Calculated properties

formula & symmetry & system & functional & remark & result \\
\hline
one Ca atom on free-standing monolayer 1H-MoS2 with three empty S columns about one ring & - & - & r2SCAN+rVV10 & this method missed its lab check; a lower state that displaces an atom of the sheet isn't counted & E$_{bind}$ at the most favourable binding site, free-atom reference, positive when bound 4.84 eV; energy change on moving one Ca atom from the bulk to its most stable site -2.60 eV; ΔE at the most stable site, relative to an adatom on the defect-free sheet -3.07 eV \\
single Ca atom on suspended single-layer 1T-SnS$_2$ with one V_S in the top face & - & - & rev-vdW-DF2 on r2SCAN+rVV10 geometries & the same calculation in r2SCAN+rVV10 missed its lab check; a lower state that displaces an atom of the sheet isn't counted & E$_{bind}$ at the most favourable binding site, free-atom reference, positive when bound 4.53 eV; ΔE at the most stable site, relative to an adatom on the defect-free sheet -0.63 eV \\
Mo/1H-MoTe$_2$ monolayer with one upper-face Te monovacancy (one Mo atom, no substrate) & - & - & RPBE on r2SCAN+rVV10 geometries & the same calculation in r2SCAN+rVV10 missed its lab check & E$_{bind}$ at the most favourable binding site, free-atom reference, positive when bound 4.04 eV; energy of the transition state for crossing the sheet, with the free atom as zero -1.61 eV; ΔE at the most stable site, relative to an adatom on the defect-free sheet -3.46 eV; energy of the penetration transition state referenced to the adatom on the pristine sheet -1.03 eV \\
single Nb atom on freestanding 1T-PtS$_2$ monolayer with two S vacancies at nearest sites on opposite faces & - & - & rev-vdW-DF2 on r2SCAN+rVV10 geometries & the same calculation in r2SCAN+rVV10 missed its lab check; the empty opening is metastable; at its deepest site the atom has taken the place of one Pt, which it pushed off; a lower state that displaces an atom of the sheet isn't counted & E$_{bind}$ at the most favourable binding site, free-atom reference, positive when bound 7.46 eV \\
one P atom on free-standing monolayer h-BN with a six-atom hole (one ring) whose 6 rim atoms each carry one H & - & - & RPBE-D3(0) on r2SCAN+rVV10 geometries & barely checked against measurements; a lower state that displaces an atom of the sheet isn't counted & E$_{ads}$ at the preferred site (vs. isolated atom, > 0 if bound) 0.45 eV; ΔE vs a pristine-sheet adatom (deepest site) -0.31 eV \\
one N atom on free-standing monolayer h-BN, 21.8° tilt grain boundary (pentagons and heptagons, B–B bonds) & - & relaxed defect not equivalent on both faces, the upper face chosen by convention & HSE06-D3(BJ) on r2SCAN+rVV10 geometries & barely checked against measurements & E$_{ads}$ at the preferred site (vs. isolated atom, > 0 if bound) 4.45 eV; E(adsorbed) − E(sheet) − ½E(N$_2$), deepest site 0.43 eV; ΔE vs a pristine-sheet adatom (deepest site) -4.25 eV \\
V adatom on free-standing 1L 1H-MoSe$_2$ with a MoSe6 nanopore (one Mo and all six Se bonded to it absent) & - & - & rev-vdW-DF2 on r2SCAN+rVV10 geometries & the same calculation in r2SCAN+rVV10 missed its lab check; includes a lasting relaxation of the sheet; the empty opening is metastable & E$_{bind}$ at the most favourable binding site, free-atom reference, positive when bound 7.08 eV; ΔE at the most stable site, relative to an adatom on the defect-free sheet -4.92 eV \\
Mo & Im-3m & F–F complex, with each F sitting off-centre in its own Mo vacancy,, supercell with 108 lattice sites & r2SCAN & this method missed its lab check on indium's pairs in Cu and Ag; may include binding to the vacancy beside F; the two sharing one site, which wasn't tried, may be lower; the interaction reaches far, so further shells and periodic images may matter & E$_{bind}$ for the most energetically favourable geometry found (positive if bound) 2.121 eV \\